[DFT-PBEsol] tetragonal Fe2B (I4/mcm), Co substituting for Fe, 1 in 16: substitutional energy = 0.1 eV
[r2SCAN+rVV10] STO (SrTiO₃) (R3m), In replacing Ti, sublattice concentration 1/7 (remark: doubtful): substitutional energy = 7.5 eV
[DFT-PBEsol] NiRuSi (Pm), Al replacing Ni (site 4 of 4), sublattice concentration 1/8: substitutional energy = 0.0 eV
[AM05] CdZnW2O8 (P2), V substituting for W (6-fold site), 1 in 4 (remark: doubtful: it includes the strain energy of another functional's geometry): substitutional energy = 1.7 eV
[DFT-PBEsol] orthorhombic ruthenium diboride, P replacing B, sublattice concentration 1/16: substitutional energy = 1.4 eV
[DFT-r2SCAN] ordered Mg₀.₅Zn₀.₅Se (P3m1), Cu replacing Zn, sublattice concentration 1/9: substitutional energy = 2.0 eV
[DFT-PBEsol] ordered Mg₀.₅Zn₀.₅S₀.₅Se₀.₅ (P3m1), Sb replacing Se, sublattice concentration 1/9: substitutional energy = 2.8 eV
[PET-OMat-S (machine-learned potential)] ordered GeS₀.₅Se₁.₅ (P3m1), P replacing Se (site 1 of 3), sublattice concentration 1/12 (remark: doubtful: it includes the strain energy of another functional's geometry): substitutional energy = 1.2 eV
[r2SCAN+rVV10] ordered GeS₀.₅Se₀.₅ (Pmn2₁), I replacing S, sublattice concentration 1/8 (remark: doubtful: it includes the strain energy of another functional's geometry): substitutional energy = 1.3 eV
[LAK] ordered Ge₀.₉Si₀.₁ (Cm), Sb replacing Ge (site 3 of 9), sublattice concentration 1/27 (remark: doubtful: it includes the strain energy of another functional's geometry): substitutional energy = 1.1 eV
[DFT-PBEsol] silver thioarsenite (Ag₃AsS₃) (R3c), Si replacing As, sublattice concentration 1/4: substitutional energy = 0.0 eV
[PET-OMat-S (machine-learned potential)] ordered Hf₀.₅Zr₀.₅Mo₂ (F-43m), W replacing Hf, sublattice concentration 1/4: substitutional energy = 1.5 eV